Simulation summary

- rhombohedral AlNi8Zr3 in R3m: r2SCAN meta-GGA electrons per atom (filled shells, Zr 4d) 3.2, band centre from the Fermi level (filled shells, Zr 4d) -2.82 eV, electrons per atom (filled shells, Ni 3d) 8.8, band centre from the Fermi level (filled shells, Ni 3d) -2.26 eV, electrons per atom (filled shells, Al 3p) 2.5, band centre from the Fermi level (filled shells, Al 3p) -3.72 eV